Computed values

PBEsol run on ordered Cs1.5K0.5LiP (Pm, no. 6) finished: elastic Debye temperature = 142.5 K
PBEsol run on Cs5AuCl4 (I4/mmm, no. 139) finished: elastic Debye temperature = 119.5 K
r²SCAN run on BaMg2SbBi (P3m1) finished: elastic Debye temperature = 229.4 K
PBEsol run on diindium pentatelluride (I4/m, no. 87) finished: elastic Debye temperature = 160.1 K
PBEsol run on Lu2ZrRh (P4/mmm) finished: elastic Debye temperature = 223.0 K
LDA run on BiGaO2S (P4mm, no. 99) finished: elastic Debye temperature = 337.3 K
PBEsol run on MoNiCu (P-6m2, no. 187) finished: elastic Debye temperature = 484.0 K
PET-OMat-S+D3(BJ) (machine-learned potential) run on In2Ga4AsP3Sb2 (C2, no. 5) finished: elastic Debye temperature = 265.9 K
PBEsol run on LaPtP (P-6m2, no. 187) finished: elastic Debye temperature = 270.8 K
PBEsol run on Lu2ZnTiO6 (R-3, no. 148) finished: elastic Debye temperature = 397.5 K
PBEsol run on SrCaPt2Al (Imm2, no. 44) finished: elastic Debye temperature = 250.7 K
HISS run on Nb2MoPd (P4/mmm, no. 123) finished: elastic Debye temperature = 335.5 K
EAM (force field) run on PtNiCu2 (I-4m2) finished: elastic Debye temperature = 310.0 K
PBEsol run on lanthanum fluoride selenide (R-3m, no. 166) finished: elastic Debye temperature = 214.4 K
PET-OMAD-S (machine-learned potential) run on Ga4BSb5 (Imm2) finished: elastic Debye temperature = 257.3 K
PBEsol run on CsRbK2ZnSb2 (R3m, no. 160) finished: elastic Debye temperature = 105.4 K
PBEsol run on ordered BeMgSe1.5S0.5 (Cm, no. 8) finished: elastic Debye temperature = 346.1 K
PBEsol run on Zr2Al3Ge (Pmm2) finished: elastic Debye temperature = 380.6 K
PBEsol run on Cu2CdSiSeTe3 (Cm) finished: elastic Debye temperature = 226.2 K
PBEsol run on ordered Hg0.2Zn0.8S0.6Te0.4 (Imm2, no. 44) finished: elastic Debye temperature = 236.7 K
PBEsol run on AcScTeO6 (P312, no. 149) finished: elastic Debye temperature = 390.4 K
PBEsol run on Sc2IrAg (P4/mmm) finished: elastic Debye temperature = 261.1 K
PBEsol run on TiSi3O8 (P2/m, no. 10) finished: elastic Debye temperature = 1048 K
PBEsol run on RbYIn2Cl6 (R3, no. 146) finished: elastic Debye temperature = 101.5 K